Simulation summary

r2SCAN predicts that TiSi₂ (Strukturbericht C54), (113) twin boundary, Sn on Ti site (substituting on the most compressed Ti site, one solute atom per 0.72 nm², with a the shortest axis and c the longest) (remark: not checked against measurements) has an energy change on moving the solute from a substitutional site in bulk TiSi₂ to the segregation site of -0.39 eV.

r2SCAN predicts that S substituting for Si at the coincidence interface of C54 TiSi2(001) with N-terminated TiN(111) (substituting on the most open Si site, one solute atom per 1.38 nm², matched at 7:19 surface cells, rotated by 4.2°, TiN strained by -3.1% and -3.6%, with a the shortest axis and c the longest) (remark: not checked against measurements; an idealized interface, with no sites tried inside the TiN; the solute relaxes over 1 Å off that site) has an energy change on moving the solute from a substitutional site in bulk TiSi₂ to the segregation site of 0.06 eV.

r2SCAN predicts that Mn replacing Si at the Ta-terminated WC-type TaN(0001)/C54 TiSi₂(001) coincidence interface (one solute atom per 1.38 nm², matched at 7:19 surface cells, rotated by 4.2°, TaN strained by -1.2% and -1.8%, with a the shortest axis and c the longest) (remark: not checked against measurements; an idealized interface, with no sites tried inside the TaN; may depend strongly on the coverage; the host has moments that may be an artifact; the solute relaxes over 1 Å off that site) has a lowest segregation energy, referenced to a substitutional site in bulk TiSi₂ (negative values favour segregation) of -1.59 eV.

RPBE gives W in place of Ti at the coincidence-lattice heterointerface of C54 TiSi₂(001) and Si-terminated 3C-SiC(111) (one solute atom per 0.59 nm², matched at 3:7 surface cells, rotated by 10.7°, SiC strained by 1.6% and 1%, with a the shortest axis and c the longest) (remark: not checked against measurements; an idealized interface, with no sites tried inside the SiC) a lowest segregation energy, referenced to a substitutional site in bulk TiSi₂ (negative values favour segregation) of 0.01 eV.